DFT results

The reaction O-[C3H9Si]* + AlEt3 → O-AlEt2* + [C3H9Si]Et (AlEt3 = triethylaluminium) at a full inhibitor layer of (dimethylamino)trimethylsilane (bound by SiMe3(NMe2) + H* → SiC3H9* + C2H7N; 2.8 per nm²) on amorphous SiO2 with 4.1 OH per nm² (1.45 nm² cell, gas at 10 Pa) was studied in transition-state theory on rev-vdW-DF2//r2SCAN+rVV10 (remark: not checked against measurements; one patch of a glass that a learned potential made; the slab has a lower form; with estimated vibrations), where its lg(r_net / s⁻¹) per site, competing pathways excluded, T = 150 °C equals -20.1, its lg(r_net / s⁻¹) per site, competing pathways excluded, T = 250 °C equals -17.0 and its lg(r_net / s⁻¹) per site, competing pathways excluded, T = 350 °C equals -14.8.